Simulation summary

When a (110) thin film of TiRh8 (roughly 11 Å in thickness, a {100} face of the cubic parent, outermost rhodium substituted with ruthenium) is calculated with N12, the average DOS within approximately ±0.2 eV of the Fermi level is 1.432 states/eV per atom.
When the (100) surface of Mo3CrC4 in Imm2 (4.3 Å film) is calculated with r2SCAN, the average DOS within approximately ±0.2 eV of the Fermi level is 0.627 states/eV per atom.
When the (110) surface of Hf3Co2Cu in P4/mmm (4.4 Å film) is calculated with r2SCAN, the average DOS within approximately ±0.2 eV of the Fermi level is 0.853 states/eV per atom.
When the (11-20) surface of HfTi3Bi2P2 in P3m1 (5.5 Å film) is calculated with r²SCAN+D3(BJ)+SOC (remark: doubtful), the average DOS within approximately ±0.2 eV of the Fermi level is 0.355 states/eV per atom.